Calculated properties

Q: What does r2SCAN+rVV10 give for a rutile TiO$_2$ supercell (8 formula units) containing 1 oxygen vacancy and 2 Al substituting for Ti (one special quasirandom structure, stress-free, monoclinic Cm, axes of the ideal rutile cell ordered a ≤ b) (remark: this method missed its lab check; undoped rutile TiO2 comes out much too soft)?
A: The frequency of the a-polarised soft phonon is 118 1/cm, the soft-mode frequency along the b axis is 118 1/cm, the soft-mode wavenumber along c is 193 1/cm, the relative weight of the soft mode in the phonon part of the permittivity (E ∥ a) is 0.15, the soft-mode share of the b-axis lattice permittivity is 0.15 and the fraction of the c-axis ionic permittivity due to the soft mode is 0.14.

Q: What does r2SCAN give for a Ga atom (bonded to 4 O; to 5 O without the defect; 3.98 Å from the defect) at interstitial H (charge -1; as H on metal; nearest metals Zn at 1.7 Å, Zn at 1.9 Å, Zn at 2.3 Å, Zn at 2.8 Å and Zn at 3.0 Å) in amorphous Ga-Zn-O with Ga:Zn = 1:1 (remark: such values missed their lab check; a learned potential made the glass; usually not the lowest form at this charge; includes a lasting rearrangement of the glass)?
A: The ⁷¹Ga C_Q is -24.0 MHz and the quadrupole asymmetry parameter η is 0.80.

Q: What does transition-state theory on r2SCAN+rVV10 give for the reaction [CH3S]* + MoO2Cl2 → Cl* + [CH3S]MoO2Cl at a full inhibitor layer of methanethiol (bound by MeSH + OH* → CH3S* + H2O; 4.5 per nm²) on amorphous Al$_2$O$_3$ with 7.2 OH per 100 Å² of surface (at a gas pressure of 10 Pa, in a 1.11 nm² simulation cell) (remark: not checked against measurements; an unconfirmed saddle; one patch of a glass that a learned potential made; the slab has a lower form; with estimated vibrations)?
A: The activation energy for reaction out of the adsorbed state from the Arrhenius equation at 400 °C is 0.87 eV, the log10 of the pre-exponential factor for the reaction from the adsorbed state in s⁻¹ at 400 °C is 13.2, the log10 of the forward rate constant from the adsorbed state (s⁻¹) at 400 °C is 6.7, the log10 of the reverse rate constant in s⁻¹ at 400 °C is 7.3 and the log10 of the reactive sticking probability at 400 °C is -3.1.

Task: estimate the HISS result for N on O's site in amorphous Ga-Zn oxide (Ga:Zn = 1:5) (remark: a learned potential made the glass; not checked against measurements, and a related check on crystals missed; a single hole may be bound too weakly).
Answer: σ[ε(+1/0)], site-to-site 0.58 eV, σ[ε(0/-1)], site-to-site 0.39 eV, σ[ε(+1/0) − E$_V$] over sites 0.60 eV and σ[ε(0/-1) − E$_V$] over sites 0.40 eV

Task: estimate the r2SCAN+rVV10 result for one Al atom on free-standing monolayer 1T-HfS2 with one S vacancy in the upper face (at the transition state for passing through) (remark: the spin state depends on the k-mesh).
Answer: Hirshfeld spin moment of Al 0.01 μB and total spin magnetic moment 1 μB

Q: What does r2SCAN+rVV10 give for an S atom (bonded to 2 H, and to Si of the surface) of intact adsorbed H2S on bare Si(100), with buckled dimers (p(2×2)) (coverage 0.85 per nm²) (remark: at best metastable, as a reacted form is lower)?
A: The shortest S–H bond length is 1.36 Å, the longest S-H bond distance is 1.37 Å, the adsorbate–substrate bond distance d(S–Si) is 2.37 Å and the height above the topmost non-hydrogen atom of the adsorbate-free surface is 1.6 Å.

Q: What does HSE06-D3(BJ)//r2SCAN+rVV10 give for the reaction O-MoO2Cl* + H2O → O-MoO2(OH)* + HCl (co-reactant's ligand exchange; following O-H* + MoO2Cl2 → O-MoO2Cl* + HCl; the grafted Mo is bonded to two O of the surface) on hydroxylated monoclinic HfO$_2$(-111) with 2.3 terminal and 2.3 bridging OH/nm² (cell cross-section 1.31 nm² parallel to the surface) (remark: r2SCAN+rVV10 missed its lab check on barriers; a higher saddle may lie on the way; the barrier may be largely the molecule's release from another site)?
A: The ΔE‡ (from the adsorbed state) is 1.75 eV, the ΔE$_{TS}$ with reactants at infinite separation as reference is 0.36 eV and the reverse reaction barrier relative to the adsorbed product state is 0.33 eV.

Q: What does PBE0-D3(BJ)/SMD//B3LYP-D4 with 12 explicit outer waters give for the formation of neutral [Ca(HO$_2$)(OH)(H$_2$O)$_5$] and H⁺ from the [Ca(HO$_2$)(H$_2$O)$_6$]⁺ cation in water (ligand, in any protonation state: peroxide) (remark: the same calculation in ωB97M-V/SMD missed its lab check; the method's mean absolute error on like measurements is 2.2 log units)?
A: The pK_a at 25 °C is 10.2.

Task: estimate the LDA result for P42/nmc-phase Hf$_{0.5}$Zr$_{0.5}$O$_2$ whose cation sites are 3.12% La and whose anion sites are 1.56% F (fully relaxed, single Zr$_{16}$Hf$_{15}$LaO$_{63}$F SQS) (remark: not checked against measurements).
Answer: mean electronic dielectric constant 5.36

Q: What does HSE06 ΔSCF on r2SCAN+rVV10 geometries give for a surface O atom (bonded to 2 La, and to Hf of the adsorbate; 1.1 Å above the adsorbate-free surface's top heavy atom) beside the adsorbed product of the step Hf(NMe2)4 → Hf(NMe2)3* + NMe2* on clean hexagonal La$_2$O$_3$(0001) (θ = 0.83 nm⁻²) (remark: its lab check passed, but had no case like this; the substrate's O line converged slowly; the product may have lower forms; a little less sure, as it converged slowly)?
A: The O 1s BE shift from the substrate signal is 0.19 eV.

Q: What does r2SCAN on PBEsol geometries give for a-Ta$_{48}$Si$_{12}$N$_{40}$ (generated by melt quenching) (remark: a learned potential made the glass)?
A: The DOS at the Fermi level is 0.32 states/(eV atom).

Task: estimate the r2SCAN+rVV10 on r2SCAN geometries result for an interstitial Mo impurity in carbon-doped silicon oxide (SiCOH) with 2 CH3 per 3 Si (E$_F$ halfway between the valence and conduction band edges) (remark: not checked against measurements; the glass is a bond-switching model; a higher charge may be more stable).
Answer: equilibrium charge state 1 e

Task: estimate the HSE06 result for N on O's site in Si2N2O in Cmc21 (charge 0, spin 1/2, about Cs symmetry, nucleus: N with 3 Si at 1.72 Å, 2.65 Å from the atom with the most spin, mean of 2 alike).
Answer: ¹⁴N A-tensor eigenvalue of smallest magnitude 5.56 MHz, nitrogen-14 hyperfine interaction tensor eigenvalue with the middle absolute value 5.65 MHz, ¹⁴N hyperfine A-tensor eigenvalue with the largest absolute value 14.5 MHz and core polarisation term of the ¹⁴N isotropic HFCC -2.69 MHz

Task: estimate the transition-state theory on r2SCAN+rVV10 result for the reaction O-H* + HfI4 → O-HfI3* + HI on SiOCH model surface of methylated a-SiO$_2$ (2.8 Si-CH$_3$/nm², 1.4 OH/nm²) (at a gas pressure of 10 Pa, in a 1.45 nm² simulation cell) (remark: this method missed its lab check on sticking probabilities; one patch of a glass that a learned potential made; the slab may have a lower form).
Answer: log10 of the net rate per site in s⁻¹ at 150 °C, for this reaction in the absence of competing ones 3.6, log10 of the net rate per site in s⁻¹ at 250 °C, for this reaction in the absence of competing ones 2.7, log10 of the net rate per site in s⁻¹ at 350 °C, for this reaction in the absence of competing ones 2.0 and log10 of the net rate per site in s⁻¹ at 450 °C, for this reaction in the absence of competing ones 1.6

Q: What does r2SCAN-D4//ωB97X-D3(BJ) give for the gas-phase ion-pair formation e⁻ + CFClBr2 → CFClBr⁺ + Br⁻ + e⁻ (remark: not checked against measurements)?
A: The thermochemical threshold at 0 K is 7.18 eV.

Task: estimate the LC-ωPBE-D3(BJ)/SMD//B3LYP-D4 result for the aqueous cleavage of the Si-O bond of SiH(OSiH3)2-OSiH3 (a cluster model of hydrogen silsesquioxane) by acid hydrolysis with H3O⁺ (3 additional explicit waters, etchant concentration 1 mol/L, associative mechanism, alternative to the lowest-energy path located) (remark: this method missed its lab check; probably too high, as the hydronium must stay beside the bond).
Answer: largest free energy barrier at 25 °C measured from the reactants or any preceding minimum 91.8 kJ/mol